amorphous HfO₂ with 6.7×10¹⁴ OH/cm², reaction O-H* + HfCp(NMe2)3 → O-Hf(C5H5)(NMe2)2* + HNMe2 (HfCp(NMe2)3 = (cyclopentadienyl)tris(dimethylamido)hafnium) at a full inhibitor layer of 2,2,6,6-tetramethyl-3,5-heptanedione (enol) (bound by Hthd + OH* → C11H19O2* + H2O; 1.7 per nm²), less one molecule per cell,, 1.19 nm² periodic slab model | r2SCAN+rVV10 (remark: not checked against measurements; one patch of a glass that a learned potential made) | transition-state energy relative to the separated reactants: -0.87 eV | ETS − EIS, with the adsorbed state as initial state (IS): 0.26 eV | transition-state energy difference between the inhibited and uninhibited surfaces (inhibited − uninhibited, each at its best site): 0.86 eV | reaction energy to the adsorbed products, relative to the separated reactants: -1.66 eV | overall energy change of reaction from isolated reactants to isolated products: -1.41 eV
Cu(111) (clean surface), reaction [C4H9O3P]H* + RuO4 → [C4H9O3P]ORuO2(OH)* at a full inhibitor layer of butylphosphonic acid (bound by BuPO3H2 → PC4H10O3* + ½ H2; 5.4 per nm²), 1.48 nm² periodic slab model | rev-vdW-DF2//r2SCAN+rVV10 (remark: not checked against measurements) | transition-state energy relative to the separated reactants: 0.66 eV | reaction energy to the adsorbed products, relative to the separated reactants: -1.14 eV
amorphous SiO₂ with 4.1×10¹⁴ OH/cm², reaction [C2H3O2]* + AlMe3 → Me* + [C2H3O2]AlMe2 (AlMe3 = trimethylaluminium) at a full inhibitor layer of acetic acid (bound by AcOH + OH* → C2H3O2* + H2O; 3.4 per nm²), 1.45 nm² periodic slab model | ωB97M-V//r2SCAN+rVV10 (remark: not checked against measurements; from a constrained structure, not a true saddle; one patch of a glass that a learned potential made; the slab has a lower form) | transition-state energy relative to the separated reactants: -0.09 eV | ETS − EIS, with the adsorbed state as initial state (IS): 1.15 eV
W(110) (clean surface), reaction [C2H3O2]* + Ru(tmm)(CO)3 → [C2H3O2]Ru(tmm)(CO)2* + CO (Ru(tmm)(CO)3 = tricarbonyl(trimethylenemethane)ruthenium) at a full inhibitor layer of acetic acid (bound by AcOH → C2H3O2* + ½ H2; 7.4 per nm²), less one molecule per cell,, 1.48 nm² periodic slab model | rev-vdW-DF2//r2SCAN+rVV10 (remark: not checked against measurements; a lower path may exist; an unconfirmed saddle) | transition-state energy relative to the separated reactants: 2.20 eV | ETS − EIS, with the adsorbed state as initial state (IS): 2.45 eV
Mo(110) (clean surface), reaction [C6H5N]H* + Ru(EtCp)2 → [C6H5N]Ru(EtCp)* + EtCpH (Ru(EtCp)2 = bis(ethylcyclopentadienyl)ruthenium) at a full inhibitor layer of aniline (bound by aniline → C6H6N* + ½ H2; 2.6 per nm²), 1.54 nm² periodic slab model | rev-vdW-DF2//r2SCAN+rVV10 (remark: not checked against measurements) | transition-state energy relative to the separated reactants: 2.81 eV | ETS − EIS, with the adsorbed state as initial state (IS): 3.50 eV | reaction energy to the adsorbed products, relative to the separated reactants: 2.58 eV | overall energy change of reaction from isolated reactants to isolated products: 1.79 eV
amorphous Al₂O₃ with 7.2×10¹⁴ OH/cm², reaction O-H* + Ru(EtCp)2 → O-Ru(EtCp)* + EtCpH (Ru(EtCp)2 = bis(ethylcyclopentadienyl)ruthenium) at a full inhibitor layer of bis(dimethylamino)dimethylsilane (bound by SiMe2(NMe2)2 + H* → SiC4H12N* + C2H7N; 1.8 per nm²), less one molecule per cell,, 1.11 nm² periodic slab model | r2SCAN+rVV10 (remark: not checked against measurements; an unconfirmed saddle; one patch of a glass that a learned potential made; the slab has a lower form) | transition-state energy relative to the separated reactants: 0.79 eV | ETS − EIS, with the adsorbed state as initial state (IS): 1.97 eV | transition-state energy difference between the inhibited and uninhibited surfaces (inhibited − uninhibited, each at its best site): -0.07 eV
bare TiN(100), reaction Ru(chd)(CO)3 → Ru(chd)(CO)2* + CO* (Ru(chd)(CO)3 = tricarbonyl(1,3-cyclohexadiene)ruthenium) at a full inhibitor layer of acetylacetone (enol) (bound by Hacac → C5H7O2* + ½ H2; 3.4 per nm²), 1.78 nm² cell | rev-vdW-DF2//r2SCAN+rVV10 (remark: not checked against measurements; from a constrained structure, not a true saddle) | transition-state energy relative to the separated reactants: 3.08 eV | transition-state energy difference between the inhibited and uninhibited surfaces (inhibited − uninhibited, each at its best site): 3.54 eV
Ru(0001) (clean surface), reaction Hf(OtBu)4 → C16H35HfO4* + H* (by C-H scission; Hf(OtBu)4 = tetrakis(tert-butoxo)hafnium) at a full inhibitor layer of pyridine (bound by pyridine → pyridine*; 2.5 per nm²), less one molecule per cell,, 1.57 nm² periodic slab model | rev-vdW-DF2//r2SCAN+rVV10 (remark: not checked against measurements) | transition-state energy relative to the separated reactants: -0.03 eV | ETS − EIS, with the adsorbed state as initial state (IS): 0.70 eV | transition-state energy difference between the inhibited and uninhibited surfaces (inhibited − uninhibited, each at its best site): 1.52 eV | reaction energy to the adsorbed products, relative to the separated reactants: -1.03 eV
amorphous Si3N4 with 4.3 NH2 and 4.3 NH per nm², reaction N-H* + Mo(MeCp)(CO)2(NO) → N-Mo(CO)2(NO)* + MeCpH (Mo(MeCp)(CO)2(NO) = dicarbonyl(methylcyclopentadienyl)(nitrosyl)molybdenum) at a full inhibitor layer of acetic acid (bound by AcOH + NH2* → C2H3O2* + NH3; 4.3 per nm²), 1.16 nm² cell | ωB97M-V//r2SCAN+rVV10 (remark: not checked against measurements; its edge-sharing tetrahedra may be unusually reactive; one patch of a glass that a learned potential made; the slab has a lower form) | transition-state energy relative to the separated reactants: 1.97 eV | ETS − EIS, with the adsorbed state as initial state (IS): 2.98 eV | transition-state energy difference between the inhibited and uninhibited surfaces (inhibited − uninhibited, each at its best site): 1.10 eV | reaction energy to the adsorbed products, relative to the separated reactants: 0.31 eV | overall energy change of reaction from isolated reactants to isolated products: 1.42 eV
vitreous In₂O₃, reaction In-O + H2O → In-OH + H-O of one molecule with one In-O bond, one typical site: 2.23 Å bond, attacked In with 6 O neighbors, leaving O with 4 In neighbors, angles to the bond 101°, 103° and 114° | PBE0-D3(BJ) on r2SCAN+rVV10 geometries (remark: barely checked against measurements; a learned potential made the glass; other bonds change too; probably about 0.2 eV too low, to judge by coupled cluster on molecules; the search is unsure in glasses with a metal; includes a lasting rearrangement of the glass) | reaction barrier measured from the free molecule and the empty glass: 0.99 eV